{"formula": "substitutional Cl on the Al sublattice at the Σ9 (221)/[1-10] STGB in CsCl-type NiAl", "case": "on an Al site at a distance of 2.7 Å from the grain boundary plane, 1 solute atom per 0.74 nm² of boundary", "xc": "r2SCAN", "remark": "not checked against measurements", "segregation energy from a substitutional site in bulk NiAl (negative if bound) [eV]": -1.16}